[r²SCAN on r²SCAN+rVV10 geometries] a-SiCN:H with 39 at.% H (modeled as Si36N22C28H54), reaction Si-N + H2O → Si-OH + H-N of one molecule with one Si-N bond, single typical site: bond length 1.72 Å, Si under attack with 3 N and 1 C neighbors, departing N with 1 H and 2 Si neighbors at 118° and 128° to the bond (remark: not checked against measurements; the glass is a bond-switching model): E(pre-reaction complex) − E(empty glass) − E(free molecule) = -0.13 eV